At the LDA level, Hf2Te3SCl4 [Cm, #8] shows a harmonic average of the effective mass of holes over crystal directions of 0.789 m_0.
At the rVV10 level, a sheet of ZnPS3 [P-1] (2 layers) (remark: doubtful) shows a harmonic average of the effective mass of holes over crystal directions of 1.423 m_0.
At the r2SCAN level, Ga2CuLiSe4 [I-42m, #121] shows a harmonic average of the effective mass of holes over crystal directions of 0.466 m_0, a modulus of rigidity (Hill average) of 25.63 GPa, an aggregate Young's modulus Y (VRH) of 66.59 GPa, an elastic stiffness c11 of 77.18 GPa, an elastic stiffness c12 of 48.10 GPa and an elastic stiffness c13 of 42.37 GPa.
At the HSEsol level, KRbN6 [I422, #97] shows a harmonic average of the effective mass of holes over crystal directions of 1.564 m_0, a highest phonon frequency at q = 0 for the cell used in the calculation of 2252 cm^-1 and an energy of mixing ΔE_mix (reference states: KN3 and RbN3, both in space group I4/mcm) of 4.197 meV/atom.
At the r2SCAN level, Ba5Se2S2Te [Cm, #8] (remark: doubtful) shows a harmonic average of the effective mass of holes over crystal directions of 0.568 m_0.
According to PBEsol, Co2RhRb2S4 [Fmmm, #69] (remark: doubtful) has a harmonic average of the effective mass of holes over crystal directions of 3.591 m_0.
At the PBEsol+D3 level, SrLaAgSTe2 [Cmcm] shows a harmonic average of the effective mass of holes over crystal directions of 0.533 m_0.
At the MS-PBEl level, PbCs2Cl2Br2 [I4/mmm, #139] shows a harmonic average of the effective mass of holes over crystal directions of 0.404 m_0.
According to PBEsol, Sn2SrBaF12 [R-3m, #166] (remark: doubtful) has a harmonic average of the effective mass of holes over crystal directions of 3.183 m_0.
At the rVV10 level, InSiTe3 [C2/m, #12] (remark: doubtful: the gap is so narrow that the bands may be inverted) shows a harmonic average of the effective mass of holes over crystal directions of 0.399 m_0.
At the HLE17 level, CdBe2Se3 [Fdd2, #43] shows a harmonic average of the effective mass of holes over crystal directions of 0.602 m_0.
At the r2SCAN+rVV10 level, Ga2TeSe [C2/m] shows a harmonic average of the effective mass of holes over crystal directions of 0.300 m_0.
According to PBEsol+SOC, MnAlSi [Pnma] (remark: doubtful) has a harmonic average of the effective mass of holes over crystal directions of 1.194 m_0.
At the revTPSS level, zircon-type hafnium(IV) silicate shows a harmonic average of the effective mass of holes over crystal directions of 2.313 m_0.
At the MS2 level, Zn3CdMgTe5 [Imm2, #44] shows a harmonic average of the effective mass of holes over crystal directions of 0.289 m_0.
According to r2SCAN+rVV10, Ra2PbTeO6 [Fm-3m] has a harmonic average of the effective mass of holes over crystal directions of 0.625 m_0.
At the LDA level, HgCs2ClBr3 [Immm, #71] shows a harmonic average of the effective mass of holes over crystal directions of 0.633 m_0.
At the PBEsol level, YKSiSe4 [P2_1, #4] (remark: doubtful) shows a harmonic average of the effective mass of holes over crystal directions of 0.541 m_0.
According to HSE06, MgCuAgTiS4 [I-4] has a harmonic average of the effective mass of holes over crystal directions of 1.198 m_0 and an energy of mixing ΔE_mix (reference states: MgAg2TiS4 and MgCu2TiS4, both in space group I-4) of 0.623 meV/atom.
At the rev-vdW-DF2 level, a sheet of WSSe [Pnma] (1 layer) shows a harmonic average of the effective mass of holes over crystal directions of 0.415 m_0.
According to r2SCAN, CsIBrF [I4/mmm, #139] (remark: doubtful) has a harmonic average of the effective mass of holes over crystal directions of 1.740 m_0.
According to PBEsol, LaRb2CsF6 [C2/m, #12] (remark: doubtful) has a harmonic average of the effective mass of holes over crystal directions of 2.792 m_0.
At the r2SCAN level, CdZnMg4O6 [Pm, #6] (remark: doubtful) shows a harmonic average of the effective mass of holes over crystal directions of 1.306 m_0.
According to r2SCAN+D3(BJ), Hf3Zr2S6Se4 [Cm] has a harmonic average of the effective mass of holes over crystal directions of 0.655 m_0.
According to rVV10, a sheet of diindium pentatelluride(II) [C2/c, #15] (2 layers) has a harmonic average of the effective mass of holes over crystal directions of 0.929 m_0.
At the revTPSS level, Ti4Pt4AlInSb2 [I-4] shows a harmonic average of the effective mass of holes over crystal directions of 0.883 m_0.
At the PBEsol level, ZnMg3Hg2SSe5 [Cm, #8] shows a harmonic average of the effective mass of holes over crystal directions of 0.307 m_0 and an energy of mixing ΔE_mix (reference states: Hg2Zn4SSe5 and Hg2Mg4SSe5, both in space group Cm) of 4.085 meV/atom.
According to PBEsol, B5As3Sb2 [C2, #5] has a harmonic average of the effective mass of holes over crystal directions of 0.230 m_0, a modulus of rigidity (Hill average) of 109.1 GPa, an aggregate Young's modulus Y (VRH) of 253.2 GPa, a ν_VRH of 0.161 and a Vickers hardness (empirical model) of 16.47 GPa.
According to AM05, ScKSeTe [R3m, #160] has a harmonic average of the effective mass of holes over crystal directions of 0.319 m_0.
According to r2SCAN+D3(BJ), ZnPSeS2 [C2/m, #12] has a harmonic average of the effective mass of holes over crystal directions of 0.628 m_0.
At the r2SCAN level, TiSr4Ba2O8 [I4/mmm, #139] (remark: doubtful) shows a harmonic average of the effective mass of holes over crystal directions of 0.953 m_0.
At the r2SCAN level, CdRb3KP2 [R3m, #160] (remark: doubtful) shows a harmonic average of the effective mass of holes over crystal directions of 2.704 m_0.